r²SCAN gives an In atom (bonded to 5 O; 3.04 Å from the defect) at interstitial H (charge -1; as a hydroxyl; nearest metals In at 2.7 Å, In at 2.8 Å, In at 2.9 Å, In at 3.0 Å and In at 3.1 Å) in amorphous In2O3 (remark: not checked against measurements; a learned potential made the glass; it may ionize in a larger cell; metals trap two of the electrons, and in HSE06 such forms are almost never as stable as charge +1; without the cell's charged background, about 0.2 eV higher per unit of positive charge; with the core hole its sign may differ) an initial-state In 1s binding-energy shift (relative to its element's mean in the defect-free film) of -0.44 eV and an initial-state In 1s binding-energy shift (relative to the same atom without the defect) of 0.08 eV.

transition-state theory on optB88-vdW//r2SCAN+rVV10 gives the reaction Ru(tmm)(CO)3 → Ru(CO)3* + tmm* (Ru(tmm)(CO)3 = tricarbonyl(trimethylenemethane)ruthenium) at a full inhibitor layer of butylphosphonic acid (bound by BuPO3H2 → PC4H10O3* + ½ H2; 5.4 per nm²) on bare Cu(111) (1.48 nm² cell, gas at 10 Pa) (remark: not checked against measurements; a surface atom is drawn up, over an unknown barrier; from a constrained structure, not a true saddle; its electronic state is in doubt; the final products' energy is unknown; with estimated vibrations) a log10 of the net rate per site in s⁻¹, ignoring competing reactions (150 °C) of -30.6, a log10 of the net rate per site in s⁻¹, ignoring competing reactions (250 °C) of -24.9 and a log10 of the net rate per site in s⁻¹, ignoring competing reactions (350 °C) of -20.9.

ωB97X-D3(BJ) gives the transition state for the gas-phase silylation reaction InF3 + Si2H6 → In(SiH3)F2 + SiH3F (singlet path) a magnitude of the imaginary frequency of 63 cm-1, a In-Si distance (additional bond between the two reactants) of 2.91 Å, a In-Si Mayer bond order (additional bond between the two reactants) of 0.18, a In-H distance (additional bond between the two reactants) of 2.26 Å, a In-H Mayer bond order (additional bond between the two reactants) of 0.12 and a total Hirshfeld charge on the first reactant's atoms of -0.14 e.

r2SCAN-D4//ωB97X-D3(BJ) gives the gas-phase dissociation GaMe(OEt) → GaMe + OEt (remark: not checked against measurements; a structure keeps a stray imaginary mode) a bond dissociation energy at 0 K of 2.33 eV.

rev-vdW-DF2//r2SCAN+rVV10 gives the removal of one surface atom as SiH4(g) on initially clean Si(111)-(2×2) adatom–rest-atom surface after adsorption of 5.2 H atoms per nm² (1.53 nm² cell) (remark: not checked against measurements; a rebuilt layer, which a real surface needn't reach; an upper bound) a removal energy (at the easiest site found, with any ligands taken from the surface) of 5.17 eV.

HSE06 on r2SCAN geometries gives a Zn atom (bonded to 4 O at 1.90 to 2.04 Å) in amorphous mixed oxide of indium, gallium and zinc in the atomic proportions 1:3:2 (defect-free, quenched sample 5) (remark: such values missed their lab check; a learned potential made the glass; the sign means little, as η is near 1) a quadrupole coupling C_Q of ⁶⁷Zn of 21.0 MHz.

rev-vdW-DF2 gives the reaction Al(CH3)3* → Al(CH3)2* + CH3* on Al/Ni-terminated NiAl(110) precovered with 0.6 iPr-amd per nm² (1.64 nm² cell, iPr-amd: N,N'-diisopropylacetamidinate) (remark: this method missed its lab check on clean surfaces' barriers) an activation barrier from the adsorbed reactant of 0.14 eV and an energy of the transition state relative to the gas-phase reactant of -0.82 eV.

PBEsol ΔSCF on r2SCAN+rVV10 geometries predicts that a C atom (bonded to 3 H and C; one of 2 alike) of gaseous diethylzinc (ZnEt2) (isolated molecule) (remark: its lab check passed, but lacked some of these elements) has a core-level C 1s binding energy (from the vacuum level, calibrated to one measured line) of 290.41 eV and a core-level C 1s binding-energy shift (relative to C bonded to 4 H in gaseous CH4) of -0.43 eV.

transition-state theory on r2SCAN+rVV10 (no better than guessing on published processes) gives the initial uptake of HfI4 after the inhibitor (dimethylamino)trimethylsilane (100 Pa; a full layer wherever it stays) on clean Cu(111) compared with amorphous SiO2 with an OH density of 4.1 nm⁻² (precursor at 10 Pa) (remark: this method missed its lab check on sticking probabilities; first steps on ideal surfaces, not a film's selectivity; one patch of a glass that a learned potential made; the reference surface relaxed to a lower form; the slab has a lower form; this approach missed its lab check on selectivity; uptake on Cu(111) may be too high; uptake on SiO2 may be too high) a log10 of the uptake rate on Cu(111) over that on SiO2 (150 °C) of 22.7 and a log10 of the uptake rate on Cu(111) over that on SiO2 (250 °C) of 19.3.

r²SCAN predicts that Ca-Hf co-doped wurtzite GaN with 16.7% Ca and 16.7% Hf on the cation sites ((0001) film at -2% biaxial strain, one quasi-random Ga32Ca8Hf8N48 cell) (remark: not checked against measurements) has an electromechanical coupling kt² of 2.1 %.

PBEsol on HSE06 geometries gives the Ag_Si defect in alpha-quartz SiO2 (charge 0, spin 1/2, about C2 symmetry, nucleus: Si with 4 O at 1.61 to 1.62 Å, 4.13 Å from the atom with the most spin, mean of 2 alike) (remark: HSE06, which gave the structure, may spread the hole too far; the isotropic part lacks core polarization) an isotropic ²⁹Si hyperfine coupling a of -0.13 MHz and an axial ²⁹Si hyperfine coupling b (A∥ = a + 2b) of -0.28 MHz.

scalar-relativistic r2SCAN predicts that an isolated Cl⁰–Ti⁰ atom pair (lowest electronic state found, relative to the separate atoms) (remark: not checked against measurements) has an interaction energy (0.2 Å apart) of 7288.9 eV, an interaction energy (0.25 Å apart) of 4690.4 eV, an interaction energy (0.3 Å apart) of 3109.6 eV, an interaction energy (0.35 Å apart) of 2121.6 eV, an interaction energy (0.4 Å apart) of 1502.9 eV and an interaction energy (0.45 Å apart) of 1099.3 eV.

B3LYP-D4/C-PCM gives the first transition state in the aqueous cleavage of the Si-Si bond of SiH-Si across the dimer of a nine-atom cage cut from Si(100) and capped with H (a cluster model of silicon) by water (3 further explicit waters, in pure water, direct path with no adduct; at this point: Si-O forms, Si-Si breaks and H transfer) a Si-Si distance (bond to the leaving group) of 2.874 Å, a magnitude of the imaginary frequency of 333 cm-1, a Si-O distance (forming bond) of 1.851 Å and an angle between the forming bond and the bond to the leaving group of 175 degrees.

r2SCAN+rVV10//rev-vdW-DF2 gives the reaction CH3CH* → CH3* + CH* on Al-terminated Al3Ti(110) (remark: not checked against measurements) a reaction energy (each species adsorbed separately) of 0.13 eV.

ωB97M-V//ωB97X-D3(BJ) predicts that the gas-phase dissociation BeF → Be + F (remark: not checked against measurements) has a bond dissociation energy at 0 K of 5.68 eV.

r²SCAN gives an excess hydrogen atom in a-Cu50Zr50 (mean over cells, without zero-point energy) (remark: this method missed its lab check on diffusion barriers; for H in metallic glasses such barriers are mostly above the measured ones; a learned potential made the glass) an activation energy of permeation (per atom, from H2 gas) of -0.34 eV and an activation energy of diffusion of 0.61 eV.

r2SCAN+rVV10 predicts that the reaction O-H* + O-HfCl3* → (O)2HfCl2* + HCl (later ligand exchange; following O-H* + HfCl4 → O-HfCl3* + HCl; the grafted Hf is bonded to two O and one OH of the surface; one surface proton has also moved) on hydroxylated (001) surface of monoclinic HfO2, bearing 7.6 bridging OH groups per square nanometre (1.06 nm² cell) (remark: may be largely strain) has a zero-point correction to the reaction energy (to the separated products) of -0.11 eV.

HISS gives N on O's site in amorphous InGaZnO4 of low density (5.24 g/cm³) (remark: a learned potential made the glass; not checked against measurements, and a related check on crystals missed; a single hole may be bound too weakly) a standard deviation over sites of the effective correlation energy U of 0.68 eV.

PBEsol on HSE06 geometries gives the H_i–H_i complex in rutile TiO2 [P4_2/mnm] (charge +1, spin 1/2, about C1 symmetry, nucleus: O with 3 Ti at 1.89 to 2.04 Å and 1 H at 2.01 Å, 2.04 Å from the atom with the most spin) (remark: this charge is never the stable one) an isotropic ¹⁷O hyperfine coupling a of 3.75 MHz, an axial ¹⁷O hyperfine coupling b (A∥ = a + 2b) of -1.78 MHz, a quadrupole coupling eQVzz/h of ¹⁷O of -1.10 MHz and a net spin on the atom (in its Voronoi cell) of 0.010 electrons.

HSE06 gives polar orthorhombic (Pca21) HfO2 with V on 12.5% of the cation sites and compensating vacancies on 3.12% of the cation sites (stress-free, one quasi-random Hf27V4O64 cell, single domain, axis 1 the long one and 3 along the polarization as counted from fluorite) (remark: not checked against measurements) an elastic constant C11 of 144 GPa, an elastic constant C22 of 301 GPa, an elastic constant C33 of 290 GPa, an elastic constant C23 of 82 GPa, an elastic constant C13 of 7 GPa and an elastic constant C12 of 49 GPa.

rev-vdW-DF2 predicts that the NH3* adlayer on ε-TaN(10-11) (N termination) (1.12 nm² cell) (remark: not checked against measurements; the program warned about an electronic state) has a mean adsorption energy per adsorbate (negative if bound) (7.1 per nm²) of -0.84 eV.

LDA gives rutile TiO2 with 2 Al_Ti and 1 V_O per 8-f.u. cell (lowest arrangement found, (001) film at -2% biaxial strain, space group Cm, the ideal rutile cell's axes a ≤ b, single domain at 0 K and fixed strain) (remark: the same calculation in r2SCAN+rVV10 missed its lab check; r2SCAN+rVV10 missed a lab check of how strain shifts anatase's soft mode; undoped rutile TiO2 comes out much too soft) a polarization induced by 1 MV/cm (normal to the film, in the softer sense) of 5.61 μC/cm² and an energy density stored at 1 MV/cm (normal to the film, in the softer sense) of 2.81 J/cm³.

ωB97M-V//ωB97X-D3(BJ) gives the dissociation of gaseous OsOF⁺ into OsF and O⁺ (remark: not checked against measurements; includes a large, rough spin-orbit shift; a ground state's spin is unsure; spin-contaminated) a dissociation energy at 0 K of 10.06 eV.

CCSD(T)//ωB97X-D3(BJ) predicts that the gas-phase dissociative electron attachment e⁻ + Ta(NtBu)H2 → Ta(NtBu)H + H⁻ (remark: not checked against measurements; a ground state's spin is unsure; lacks the spin-orbit correction) has a thermochemical threshold energy at 0 K of 2.59 eV.

PBEsol on r2SCAN geometries gives a vacant W site in amorphous WN (mean over sites) (remark: not checked against measurements; a learned potential made the glass; sites were chosen for an easy hop of the host's atom) a formation energy (against bulk W) of 1.71 eV.

ωB97M-V//ωB97X-D3(BJ) gives gaseous Co(NH2) (name: amidocobalt) (remark: spin-contaminated) a ground-state spin multiplicity of 3.

optB86b-vdW gives a bilayer of WSSe (S-W-Se from the bottom) on MoSSe (S-Mo-Se from the bottom) in AbA CaC stacking (sites lettered from the bottom, anions in capitals, strained to a common lattice) (remark: not checked against measurements) a valence band maximum relative to the vacuum above of -4.606 eV and a conduction band minimum relative to the vacuum above of -3.513 eV.

LDA gives polar orthorhombic (Pca21) HfO2 with Ta on 12.5% of the cation sites and N on 6.25% of the anion sites (stress-free, one quasi-random Hf28Ta4O60N4 cell) (remark: not checked against measurements) a lattice constant a of 5.171 Å, a lattice constant b of 4.959 Å and a lattice constant c of 4.992 Å.

r2SCAN-D4//ωB97X-D3(BJ) predicts that the gas-phase dissociative ionization e⁻ + GeBr2I2 → GeBrI2⁺ + Br + 2 e⁻ (remark: not checked against measurements) has a thermochemical threshold energy at 0 K of 10.71 eV.

binary-encounter-Bethe (BEB) theory on Hartree-Fock orbitals with an ωB97M-V threshold gives gaseous In(NCO) (name: (isocyanato)indium) (remark: not checked against measurements) a total electron-impact ionization cross section at 70 eV of 8.13 Å², a total electron-impact ionization cross section at 100 eV of 8.17 Å², a total electron-impact ionization cross section at 200 eV of 6.92 Å², a total electron-impact ionization cross section at 500 eV of 4.35 Å² and a total electron-impact ionization cross section at 1000 eV of 2.72 Å².

B2GP-PLYP-D3(BJ)//ωB97X-D3(BJ) gives the gas-phase dissociative electron attachment e⁻ + InH2(tBu) → InH(tBu)⁻ + H (remark: not checked against measurements) a thermochemical threshold energy at 0 K of 1.47 eV.

DLPNO-CCSD(T)/CBS//B3LYP-D4 plus ωB97M-V/SMD solvation gives the aqueous oxidation of the Si-Si bond of SiH3-SiH3 (a cluster model of silicon) by H2O2 with F⁻ (3 further explicit waters, etchant at 1 mol/L, its parts already together, multistep oxidation) (remark: this method missed its lab check) a Gibbs energy of the reactant complex relative to the separated reactants (25 °C) of 26.0 kJ/mol, a Gibbs energy of the first transition state relative to the separated reactants (Si-O forms and 2 H transfers, 25 °C) of 79.9 kJ/mol, a Gibbs energy of the intermediate relative to the separated reactants (adduct, 25 °C) of 74.8 kJ/mol, a Gibbs energy of the second transition state relative to the separated reactants (Si-O forms, Si-Si breaks, O-O breaks and H transfer, 25 °C) of 98.8 kJ/mol and a Gibbs energy of the product complex relative to the separated reactants (25 °C) of -494.9 kJ/mol.